low-density amorphous structure of InGaZnO4 at 5.53 grams per cubic centimetre, In atom (with a share of the trapped electrons; neighbours O at 2.13, 2.18, 2.24 and 2.26 Å; nearest metal In at 2.81 Å; 3.74 Å from the defect) at interstitial H (charge -1; as a hydroxyl; nearest metals Zn at 2.3 Å, In at 2.5 Å, In at 2.6 Å, In at 3.0 Å and Ga at 3.5 Å) / r2SCAN (remark: not checked against measurements; a learned potential made the glass; metals trap two of the electrons, and in HSE06 such forms are almost never as stable as charge +1; includes a lasting rearrangement of the glass; without the cell's charged background, about 0.2 eV higher per unit of positive charge; with the core hole its sign may differ) / ΔEB(In 1s, initial state) with respect to the pristine-film In average 0.16 eV / In 1s BE shift (initial state only, same atom, defective minus pristine) 0.23 eV